formula	space group	system	functional	result
monoclinic HfO2	P21/c	Ca on Hf's site next to interstitial Cu	HSE	double donor level (1+/2+) above E_v 0.31 eV; double donor level (1+/2+) below E_c 5.37 eV; donor level (0/1+) above E_v 1.08 eV; donor level (0/1+) below E_c 4.60 eV; acceptor level (1-/0) above E_v 3.02 eV; acceptor level (1-/0) below E_c 2.66 eV
ordered Ga0.5Al0.5Sb	R3m	Sb vacancy (V_Sb), 3a site at (0, 0, 0.63)	r²SCAN+rVV10 with HSE06 band edges	double acceptor level (2-/1-) above E_v 0.54 eV; double acceptor level (2-/1-) below E_c 0.51 eV; triple acceptor level (3-/2-) above E_v 0.63 eV; triple acceptor level (3-/2-) below E_c 0.42 eV